At the LAK ΔSCF on r²SCAN geometries level, an O atom (neighbours Zn at 1.96 Å (which has 4 O), Zn at 1.97 Å (3 O), Ga at 2.11 Å (5 O), In at 2.19 Å (6 O); 3.38 Å from the defect) at an O vacancy holding one H (charge -1; as H on metal; the missing O was bonded to 1 In, 1 Ga and 2 Zn; nearest metals Ga at 1.9 Å, Zn at 2.1 Å, In at 2.3 Å, Ga at 2.4 Å and Zn at 2.5 Å) in amorphous InGaZnO4 cooled from the melt at 270 K/ps (remark: not checked against measurements; a learned potential made the glass; metals trap two of the electrons, and in HSE06 such forms are almost never as stable as charge +1; without the cell's charged background, about 0.2 eV higher per unit of positive charge) shows an oxygen 1s core-level binding energy minus its mean value in the film without defects of 0.01 eV.